Computed values

wurtzite Al0.75Sc0.25N with Ga on 16.7% of the cation sites, (0001) film at +2% biaxial strain, one quasi-random Al28Sc12Ga8N48 cell, single domain | DFT-r2SCAN (remark: not checked against measurements) | piezoelectric constant e33 2.52 C/m² | piezoelectric constant e31 -0.56 C/m² | piezoelectric constant e15 -0.14 C/m² | piezoelectric constant e31,f of a clamped film -1.93 C/m²
(Mg, Ti)-codoped w-AlN with Mg on 8.33% and Ti on 8.33% of cation sites, stress-free, one quasi-random Al40Mg4Ti4N48 cell, single domain | DFT-PBEsol (remark: not checked against measurements) | piezoelectric constant e33 1.93 C/m² | piezoelectric constant e31 -0.64 C/m² | piezoelectric constant e15 -0.29 C/m² | piezoelectric constant e31,f of a clamped film -1.41 C/m²
cation-deficient wurtzite AlN with 4.17% of cation sites vacant to compensate Si on 12.5% of cation sites, stress-free, one quasi-random Al40Si6N48 cell, single domain | DFT (LDA) (remark: not checked against measurements) | piezoelectric constant e33 1.66 C/m² | piezoelectric constant e31 -0.61 C/m² | piezoelectric constant e15 -0.36 C/m² | piezoelectric constant e31,f of a clamped film -1.11 C/m²
Y-substituted wurtzite Al0.67Sc0.33N (16.7% cation-site substitution), (0001) film at +2% biaxial strain, one quasi-random Al24Sc16Y8N48 cell, single domain | DFT (LDA) (remark: not checked against measurements) | piezoelectric constant e33 4.24 C/m² | piezoelectric constant e31 -0.92 C/m² | piezoelectric constant e15 -0.13 C/m² | piezoelectric constant e31,f of a clamped film -5.16 C/m²
polar orthorhombic (Pca21) HfO2 with La on 6.25% of the cation sites and Ta on 6.25% of the cation sites, (001) film at +2% biaxial strain, one quasi-random Hf28La2Ta2O64 cell, single domain, axis 1 the long one and 3 along the polarization as counted from fluorite | DFT (LDA) (remark: not checked against measurements) | piezoelectric constant e33 -2.20 C/m² | piezoelectric constant e31 -2.61 C/m² | piezoelectric constant e32 -1.71 C/m² | piezoelectric constant e15 -0.48 C/m² | piezoelectric constant e24 0.53 C/m²
In-substituted wurtzite GaN (8.33% cation-site substitution), (0001) film at -2% biaxial strain, one quasi-random Ga44In4N48 cell, single domain | r²SCAN+rVV10 (remark: not checked against measurements) | piezoelectric constant e33 0.63 C/m² | piezoelectric constant e31 -0.65 C/m² | piezoelectric constant e15 -0.44 C/m² | piezoelectric constant e31,f of a clamped film -0.82 C/m²
(Ca, Si)-codoped w-GaN with Ca on 8.33% and Si on 8.33% of cation sites, stress-free, one quasi-random Ga40Ca4Si4N48 cell, single domain | r²SCAN+rVV10 (remark: not checked against measurements) | piezoelectric constant e33 0.80 C/m² | piezoelectric constant e31 -0.40 C/m² | piezoelectric constant e15 -0.35 C/m² | piezoelectric constant e31,f of a clamped film -0.65 C/m²
polar orthorhombic (Pca21) HfO2 with Te on 12.5% of the cation sites, stress-free, one quasi-random Hf28Te4O64 cell, single domain, axis 1 the long one and 3 along the polarization as counted from fluorite | DFT-PBEsol (remark: not checked against measurements; functionals disagree widely) | piezoelectric constant e33 -0.83 C/m²
Mg-substituted polar orthorhombic Hf0.5Zr0.5O2 with Mg on 3.12% of cation sites and 1.56% of the O sites vacant to compensate it, (111) film at -3% biaxial strain, one quasi-random Zr16Hf15MgO63 cell, single domain, axis 1 the long one and 3 along the polarization as counted from fluorite | DFT-r2SCAN (remark: not checked against measurements) | piezoelectric constant e33 -1.95 C/m² | piezoelectric constant e31 -1.10 C/m² | piezoelectric constant e32 -1.82 C/m² | piezoelectric constant e15 -0.17 C/m² | piezoelectric constant e24 0.79 C/m²
polar orthorhombic (Pca21) Hf0.5Zr0.5O2 with Lu on 12.5% of the cation sites and compensating vacancies on 3.12% of the O sites, stress-free, one quasi-random Hf14Zr14Lu4O62 cell, single domain, axis 1 the long one and 3 along the polarization as counted from fluorite | DFT-HSE06 (remark: not checked against measurements; functionals disagree widely) | piezoelectric constant e33 -0.38 C/m²
(Zn, Ti)-codoped w-AlN with Zn on 8.33% and Ti on 8.33% of cation sites, (0001) film at -2% biaxial strain, one quasi-random Al40Zn4Ti4N48 cell, single domain | DFT (LDA) (remark: not checked against measurements) | piezoelectric constant e33 1.43 C/m² | piezoelectric constant e31 -0.77 C/m² | piezoelectric constant e15 -0.45 C/m² | piezoelectric constant e31,f of a clamped film -1.25 C/m²
Sc-substituted polar orthorhombic Hf0.5Zr0.5O2 with Sc on 12.5% of cation sites and 3.12% of the O sites vacant to compensate it, (111) film at -2% biaxial strain, one quasi-random Hf14Zr14Sc4O62 cell, single domain, axis 1 the long one and 3 along the polarization as counted from fluorite | DFT-PBEsol (remark: not checked against measurements; the polar phase is strongly distorted; functionals disagree widely) | piezoelectric constant e33 -0.33 C/m²
polar orthorhombic (Pca21) HfO2 with Lu on 12.5% of the cation sites and Nb on 12.5% of the cation sites, stress-free, one quasi-random Hf24Lu4Nb4O64 cell, single domain, axis 1 the long one and 3 along the polarization as counted from fluorite | r²SCAN+rVV10 (remark: not checked against measurements) | piezoelectric constant e33 -1.47 C/m² | piezoelectric constant e31 -1.92 C/m² | piezoelectric constant e32 -1.60 C/m² | piezoelectric constant e15 -0.29 C/m² | piezoelectric constant e24 0.74 C/m²
Ce-alloyed polar Pca2₁ ZrO2 with Ce on 25% of cation sites, stress-free, one quasi-random Zr24Ce8O64 cell, single domain, axis 1 the long one and 3 along the polarization as counted from fluorite | DFT-PBEsol (remark: not checked against measurements; the polar phase is strongly distorted; functionals disagree widely) | piezoelectric constant e33 0.30 C/m²
Y–Ti co-doped polar o-phase Hf0.5Zr0.5O2 (Pca2_1) with Y on 6.25% and Ti on 3.12% of cation sites, compensated by vacancies on 1.56% of O sites, stress-free, one quasi-random Zr15Hf14Y2TiO63 cell, single domain, axis 1 the long one and 3 along the polarization as counted from fluorite | DFT-PBEsol (remark: not checked against measurements) | piezoelectric constant e33 -1.20 C/m² | piezoelectric constant e31 -1.39 C/m² | piezoelectric constant e32 -1.42 C/m² | piezoelectric constant e15 -0.15 C/m² | piezoelectric constant e24 0.76 C/m²
Sb-substituted wurtzite GaN (4.17% cation-site substitution), stress-free, one quasi-random Ga46Sb2N48 cell, single domain | DFT (LDA) (remark: not checked against measurements; functionals disagree widely) | piezoelectric constant e33 0.25 C/m²
wurtzite Ga0.75Sc0.25N with O on 12.5% of the anion sites and compensating vacancies on 4.17% of the cation sites, stress-free, one quasi-random Ga34Sc12N42O6 cell, single domain | DFT-HSE06 (remark: not checked against measurements) | piezoelectric constant e33 1.39 C/m² | piezoelectric constant e31 -0.40 C/m² | piezoelectric constant e15 -0.22 C/m² | piezoelectric constant e31,f of a clamped film -0.99 C/m²
Si-alloyed polar Pca2₁ ZrO2 with Si on 6.25% of cation sites, (111) film at -2% biaxial strain, one quasi-random Zr30Si2O64 cell, single domain, axis 1 the long one and 3 along the polarization as counted from fluorite | r²SCAN+rVV10 (remark: not checked against measurements; the polar phase is strongly distorted) | piezoelectric constant e33 -2.50 C/m² | piezoelectric constant e31 -0.58 C/m² | piezoelectric constant e32 -2.31 C/m² | piezoelectric constant e15 -0.07 C/m² | piezoelectric constant e24 1.28 C/m²
Y-substituted wurtzite Al0.75Sc0.25N (8.33% cation-site substitution), (0001) film at 0% biaxial strain, one quasi-random Al32Sc12Y4N48 cell, single domain | DFT (LDA) (remark: not checked against measurements) | piezoelectric constant e33 2.65 C/m² | piezoelectric constant e31 -0.80 C/m² | piezoelectric constant e15 -0.33 C/m² | piezoelectric constant e31,f of a clamped film -2.53 C/m²
(Na, In)-codoped w-ZnO with Na on 4.17% and In on 4.17% of cation sites, stress-free, one quasi-random Zn44Na2In2O48 cell, single domain | DFT-PBEsol (remark: not checked against measurements) | piezoelectric constant e33 1.32 C/m² | piezoelectric constant e31 -0.64 C/m² | piezoelectric constant e15 -0.49 C/m² | piezoelectric constant e31,f of a clamped film -1.34 C/m²
B-substituted wurtzite Al0.67Sc0.33N (16.7% cation-site substitution), (0001) film at -2% biaxial strain, one quasi-random Al24Sc16B8N48 cell, single domain | DFT (LDA) (remark: not checked against measurements) | piezoelectric constant e33 2.13 C/m² | piezoelectric constant e31 -0.83 C/m² | piezoelectric constant e15 -0.35 C/m² | piezoelectric constant e31,f of a clamped film -2.10 C/m²
polar orthorhombic (Pca21) Hf0.5Zr0.5O2 with Ce on 6.25% of the cation sites, (111) film at -1% biaxial strain, one quasi-random Hf15Zr15Ce2O64 cell, single domain, axis 1 the long one and 3 along the polarization as counted from fluorite | DFT-r2SCAN (remark: not checked against measurements) | piezoelectric constant e33 -1.51 C/m² | piezoelectric constant e31 -1.56 C/m² | piezoelectric constant e32 -1.63 C/m² | piezoelectric constant e15 -0.19 C/m² | piezoelectric constant e24 0.71 C/m²
polar orthorhombic (Pca21) ZrO2 with Sr on 3.12% of the cation sites and Mo on 3.12% of the cation sites, stress-free, one quasi-random Zr30SrMoO64 cell, single domain, axis 1 the long one and 3 along the polarization as counted from fluorite | r²SCAN+rVV10 (remark: not checked against measurements) | piezoelectric constant e33 -1.99 C/m² | piezoelectric constant e31 -2.57 C/m² | piezoelectric constant e32 -2.18 C/m² | piezoelectric constant e15 -0.32 C/m² | piezoelectric constant e24 0.81 C/m²
(Sr, Si)-codoped w-GaN with Sr on 8.33% and Si on 8.33% of cation sites, stress-free, one quasi-random Ga40Sr4Si4N48 cell, single domain | DFT (LDA) (remark: not checked against measurements) | piezoelectric constant e33 1.02 C/m² | piezoelectric constant e31 -0.36 C/m² | piezoelectric constant e15 -0.37 C/m² | piezoelectric constant e31,f of a clamped film -0.69 C/m²